Calculated properties

Task: estimate the BLYP result for Sc3GaAl2N6 (space group Cm) (ε_[001] = -0.8%, uniaxial).
Answer: directionally averaged hole effective mass (harmonic mean) 0.624 m_e

Task: estimate the GLLB-SC result for Se2S (space group P21).
Answer: directionally averaged hole effective mass (harmonic mean) 1.094 m_e

Q: What does GAM give for Ba2OTe (space group P4/nmm) (-3% biaxial strain in (001), no Poisson relaxation)?
A: The directionally averaged hole effective mass (harmonic mean) is 0.494 m_e, the median photon energy hν for optical transitions is 5.080 eV, the strain-induced change in total energy is 20.59 meV/atom and the half-trace of the in-plane stress tensor (compression negative) is -3.265 GPa.

Task: estimate the r²SCAN result for InGa6P7 (space group I-4m2) (+1% (110) biaxial strain).
Answer: directionally averaged hole effective mass (harmonic mean) 0.242 m_e, strain-induced change in total energy 1.712 meV/atom and half-trace of the in-plane stress tensor (compression negative) 1.376 GPa

Task: estimate the rSCAN result for double perovskite Cs2NaYBr6 (+1.6% biaxial strain in (001), no Poisson relaxation) (remark: doubtful).
Answer: directionally averaged hole effective mass (harmonic mean) 1.463 m_e

Task: estimate the PBEsol result for Na2LiSbTe4 (space group I-4) (remark: doubtful: the gap is so narrow that the bands may be inverted).
Answer: directionally averaged hole effective mass (harmonic mean) 0.641 m_e

Experiment gives As2Te3 (monoclinic, P21/c) a hole mass of 0.5 m_e (density-of-states).
Task: estimate the r²SCAN+rVV10 result for arsenic tritelluride (As2Te3) (space group Pnma).
Answer: directionally averaged hole effective mass (harmonic mean) 0.202 m_e

Q: What does OFR2 give for RbCrSe2 (space group R-3m) (remark: doubtful)?
A: The directionally averaged hole effective mass (harmonic mean) is 0.979 m_e.

Q: What does r²SCAN give for Cs2CeI6 (space group P-3m1) (remark: doubtful)?
A: The directionally averaged hole effective mass (harmonic mean) is 1.042 m_e.

Q: What does HSE06 give for K3AsP2 (space group C2/c) (ε_[100] = -0.8%, uniaxial) (remark: doubtful)?
A: The directionally averaged hole effective mass (harmonic mean) is 2.037 m_e.

In experiments on unstrained Bi2Se3 (R-3m), the hole mass is 0.25 m_e (density-of-states, from transport).
Task: estimate the PBEsol result for guanajuatite (bismuth(III) selenide) (ε_[010] = -0.75%, uniaxial) (remark: doubtful).
Answer: directionally averaged hole effective mass (harmonic mean) 0.299 m_e

Q: What does PBEsol give for Mg2Cd3SeSTe3 (space group C2221)?
A: The directionally averaged hole effective mass (harmonic mean) is 0.311 m_e.

Q: What does r²SCAN give for InSiTe3 (space group C2/m)?
A: The directionally averaged hole effective mass (harmonic mean) is 0.421 m_e.

Q: What does PBEsol give for Sr2Bi2O2Se3 (space group C2/m) (+3% biaxial strain in (001), no Poisson relaxation) (remark: doubtful)?
A: The directionally averaged hole effective mass (harmonic mean) is 0.371 m_e.

Q: What does PBEsol give for Al7P6Sb (space group Cm)?
A: The directionally averaged hole effective mass (harmonic mean) is 0.344 m_e.

Task: estimate the PBEsol result for Li2MgSnS4 (space group I-4).
Answer: directionally averaged hole effective mass (harmonic mean) 0.710 m_e